Calculated properties

Si(100)(2×1) with two Br atoms per dimer (one on each Si), etch step (*Si)2(*SiBr)SiBr + Cl2(g) → (*Si)2SiBrCl + *SiBrCl (Cl2 breaking the Si-Si dimer bond), simulation cell of 1.18 nm² by transition-state theory on HSE06-D3(BJ)//r2SCAN+rVV10 (remark: r2SCAN+rVV10 missed its lab check on barriers; a lower path may exist) → log10 of the forward rate per vacant site (s⁻¹) from the gas at a reactant partial pressure of 1 Torr and 25 °C -12.8, log10 of the forward rate per vacant site (s⁻¹) from the gas at a reactant partial pressure of 1 Torr and 250 °C -6.2, log10 of the forward rate per vacant site (s⁻¹) from the gas at a reactant partial pressure of 1 Torr and 600 °C -2.6, log10 of the elementary-step rate constant in s⁻¹ from the adsorbed state at T = 25 °C -6.3, log10 of the elementary-step rate constant in s⁻¹ from the adsorbed state at T = 250 °C 1.4
otherwise clean mixed-dimer GaP(001)-(2×4) surface, reaction AsH3(g) + CH3* → AsH2* + CH4(g) (exchange with a surface group; the molecule's H atom bonds to the surface group's C atom, and the rest of the molecule stays on the surface) at a surface Ga atom, adjacent P-H group, surface supercell of 2.36 nm² by transition-state theory on ωB97M-V//r2SCAN+rVV10 (remark: not checked against measurements; the barrier may be largely the molecule's release from another site) → log10 of the rate in s⁻¹ per unoccupied site for gas-phase reactant at 1 Torr crossing the barrier at 400 °C -9.4, log10 of the rate in s⁻¹ per unoccupied site for gas-phase reactant at 1 Torr crossing the barrier at 550 °C -7.3, log10 of the rate in s⁻¹ per unoccupied site for gas-phase reactant at 1 Torr crossing the barrier at 700 °C -5.8, log10 k_ads→TS (k in s⁻¹) at 400 °C -3.0, log10 k_ads→TS (k in s⁻¹) at 550 °C -0.4, log10 k_ads→TS (k in s⁻¹) at 700 °C 1.5
(101) surface of α-cristobalite SiO₂ with 4.9 Q³ silanols per nm², reaction OH* + AcOH → OAc* + H2O (surface group's replacement), in-plane supercell area of 1.63 nm² by transition-state theory on HSE06-D3(BJ)//r2SCAN+rVV10 with a CCSD(T) cluster correction (remark: not checked against measurements) → log10 of the gas-surface reaction rate per available site (s⁻¹) at a reactant partial pressure of 1 Torr and 100 °C -4.8, log10 of the gas-surface reaction rate per available site (s⁻¹) at a reactant partial pressure of 1 Torr and 200 °C -3.7, log10 of the gas-surface reaction rate per available site (s⁻¹) at a reactant partial pressure of 1 Torr and 300 °C -3.0, log10 of the gas-surface reaction rate per available site (s⁻¹) at a reactant partial pressure of 1 Torr and 400 °C -2.5, log10 surface reaction rate constant (s⁻¹, from the adsorbed state, 100 °C) -4.6, log10 surface reaction rate constant (s⁻¹, from the adsorbed state, 200 °C) -1.0
(100) surface of Si₀.₅Ge₀.₅ in the 2×1 reconstruction with one H at each end of every dimer, etch step (*Ge)2(*SiH)Ge• + SF4(g) → (*Ge)2(*SiH)GeF + SF3(g) (the dangling bond taking F from SF4), simulation cell of 1.22 nm² by transition-state theory on r2SCAN+rVV10 (remark: this method missed its lab check on barriers; one random arrangement of the alloy; semilocal DFT tends to lower or remove radicals' barriers) → log10 of the forward rate per vacant site (s⁻¹) from the gas at a reactant partial pressure of 1 Torr and 25 °C 1.8, log10 of the forward rate per vacant site (s⁻¹) from the gas at a reactant partial pressure of 1 Torr and 250 °C 1.8, log10 of the forward rate per vacant site (s⁻¹) from the gas at a reactant partial pressure of 1 Torr and 600 °C 2.0, log10 of the elementary-step rate constant in s⁻¹ from the adsorbed state at T = 25 °C 5.0, log10 of the elementary-step rate constant in s⁻¹ from the adsorbed state at T = 250 °C 8.4, log10 of the elementary-step rate constant in s⁻¹ from the adsorbed state at T = 600 °C 10.3
sixfold-coordinated site on ScF₃(100), ligand transfer F* + TiCl4 → Cl* + TiFCl3, which hands Cl to a top Sc atom (originally bonded to 6 F), surface area of 1.62 nm² per cell by transition-state theory on rev-vdW-DF2//r2SCAN+rVV10 (remark: r2SCAN+rVV10 missed its lab check on barriers; a higher saddle may lie on the way; a lower path may exist; the products lie above the transition state) → base-10 logarithm of the forward rate per unoccupied site in s⁻¹, from the gas at 1 Torr, 350 °C 4.3, log10 k_ads→TS (s⁻¹) at 150 °C, adsorbed state as reactant 5.8, log10 k_ads→TS (s⁻¹) at 250 °C, adsorbed state as reactant 7.2, log10 k_ads→TS (s⁻¹) at 350 °C, adsorbed state as reactant 8.2
H-terminated 4H-SiC(0001) (one H per surface Si atom), etch step (*C)3Si• + HCl(g) → (*C)3SiCl + H(g) (the dangling bond taking Cl from HCl), simulation cell of 0.98 nm² by transition-state theory on r2SCAN+rVV10 (remark: this method missed its lab check on barriers; on the hexagonally stacked one of this polytype's two terraces; semilocal DFT tends to lower or remove radicals' barriers) → log10 of the forward rate per vacant site (s⁻¹) from the gas at a reactant partial pressure of 1 Torr and 25 °C 0.9, log10 of the forward rate per vacant site (s⁻¹) from the gas at a reactant partial pressure of 1 Torr and 250 °C 1.9, log10 of the forward rate per vacant site (s⁻¹) from the gas at a reactant partial pressure of 1 Torr and 600 °C 2.6, log10 of the elementary-step rate constant in s⁻¹ from the adsorbed state at T = 25 °C 7.7
H-covered Ge(111) with one adatom bound to each topmost Ge, etch step (*Ge)Si(OH)3 + H2O(g) → *GeH + Si(OH)4(g) (H2O breaking the last Si-Ge back bond), simulation cell of 1.25 nm² by transition-state theory on HSE06-D3(BJ)//r2SCAN+rVV10 (remark: r2SCAN+rVV10 missed its lab check on barriers) → log10 of the forward rate per vacant site (s⁻¹) from the gas at a reactant partial pressure of 1 Torr and 25 °C -12.0, log10 of the forward rate per vacant site (s⁻¹) from the gas at a reactant partial pressure of 1 Torr and 250 °C -6.0, log10 of the forward rate per vacant site (s⁻¹) from the gas at a reactant partial pressure of 1 Torr and 600 °C -2.8, log10 of the elementary-step rate constant in s⁻¹ from the adsorbed state at T = 25 °C -8.4, log10 of the elementary-step rate constant in s⁻¹ from the adsorbed state at T = 250 °C 0.4, log10 of the elementary-step rate constant in s⁻¹ from the adsorbed state at T = 600 °C 5.0
LiF(100), ligand transfer F* + CH3COCl → Cl* + CH3COF, which hands Cl to a top Li atom (originally bonded to 5 F), surface area of 1.18 nm² per cell by transition-state theory on rev-vdW-DF2//r2SCAN+rVV10 (remark: r2SCAN+rVV10 missed its lab check on barriers; a lower path may exist; the saddle may be that of another motion) → base-10 logarithm of the forward rate per unoccupied site in s⁻¹, from the gas at 1 Torr, 150 °C -11.3, base-10 logarithm of the forward rate per unoccupied site in s⁻¹, from the gas at 1 Torr, 250 °C -8.9, base-10 logarithm of the forward rate per unoccupied site in s⁻¹, from the gas at 1 Torr, 350 °C -7.3, log10 k_ads→TS (s⁻¹) at 150 °C, adsorbed state as reactant -2.8, log10 k_ads→TS (s⁻¹) at 250 °C, adsorbed state as reactant 0.0, log10 k_ads→TS (s⁻¹) at 350 °C, adsorbed state as reactant 2.0